[PBEsol on rescaled r2SCAN geometries] orthorhombic palladium monosilicide (space group Pnma), isolated 1.84 nm thick (001) slab, 24-atomic-layer slab, both surfaces Si-terminated, unrelaxed spacing of 0.73 Å to the subsurface Pd layer, T = 300 K, transport along [100] (remark: not checked against measurements): ballistic-limit G/W = 10.2 G₀/nm, Sharvin conductance per unit cross section G_Sh/A = 0.433 ×10¹⁵ S/m², ballistic conductance per unit area relative to bulk = 0.716, relative conductivity σ/σ_bulk (constant-τ approximation, same τ for both) = 0.575
[PBEsol on rescaled r2SCAN geometries] orthorhombic titanium disilicide (space group Cmcm), isolated 0.71 nm thick (001) slab, 4-monolayer film, J ∥ [1-10], 300 K (remark: not checked against measurements): ballistic-limit G/W = 5.29 G₀/nm, Sharvin conductance per unit cross section G_Sh/A = 0.578 ×10¹⁵ S/m², ballistic conductance per unit area relative to bulk = 2.30, relative conductivity σ/σ_bulk (constant-τ approximation, same τ for both) = 2.78